PBEsol predicts that a substitutional Zn impurity at the Pd site (Zn_Pd) in PPd₂ (Fm3̄m) (1 in 16) (remark: doubtful) has a substitution energy E_sub of 0.55 eV.